Simulation summary

formula, space group, system, method, remark, energy of substitution [eV]
ZrNbO4, P-4m2, "hafnium replacing zirconium, 1 in every 4 substituted", PET-OMat-S (machine-learned potential), -, -0.25
WHfSe2Te2, P-6m2, "arsenic replacing tellurium, 1 in every 8 substituted", rev-vdW-DF2, doubtful: it includes the strain energy of another functional's geometry, 0.59
MgSn2O3, P21/m, "gallium replacing magnesium, 1 in every 4 substituted", DFT (PBE), -, 2.85
2H-molybdenum(IV) selenide, -, "aluminum replacing molybdenum, +3% biaxial strain in the (0001) plane, 1/8 doping", DFT-LDA, doubtful: it includes the strain energy of another functional's geometry, 2.40
Pt6GaBi, P4/mmm, "mercury replacing gallium, 1 in every 4 substituted", DFT (PBE), -, 1.60
Ti3Se2Te4, P3m1, "chlorine replacing selenium (site 1 of 2), 1 in every 8 substituted", SevenNet-l3i5 (machine-learned potential), doubtful: it includes the strain energy of another functional's geometry, -0.36
SnGeBr2I2, P2/m, "Ga substituting for Sn, 1 in 4", DFT (r2SCAN), doubtful: it includes the strain energy of another functional's geometry, 0.75
PtCuAl4, P4/mmm, "silver replacing copper, 1 in every 4 substituted", SevenNet-l3i5 (machine-learned potential), -, 0.28
aluminium trichloride, -, "silicon replacing aluminum in a sheet, 1 in every 8 substituted", PET-OMat-S (machine-learned potential), -, 3.42
MoVS3Se, P3m1, "antimony replacing selenium, 1 in every 4 substituted", vdW-DF2, doubtful: it includes the strain energy of another functional's geometry, 2.41
Ta6CN2, P-31m, "fluorine replacing nitrogen, 1 in every 6 substituted", SevenNet-l3i5 (machine-learned potential), -, 1.35
WSiC2, R3m, "nitrogen replacing carbon (4-fold site), 1 in every 14 substituted", DFT (r2SCAN), -, -1.71